scandium oxide (Sc2O3) [Pna2_1] by r2SCAN -> volumetric mass density 3.72 g/cm3, formation energy ΔEcp relative to the most competing phases 95 meV atom⁻¹, E_coh 7.07 eV/atom; vs experiment: Sc2O3 (Ia-3): cohesive energy 7.07 eV per atom (heats of formation); Sc2O3 (cubic, Ia-3): density 3.86 g/cm³ (293 K)
Ti2GaB2 [P-6m2], (11-20) facet by r2SCAN -> work function φ 3.73 eV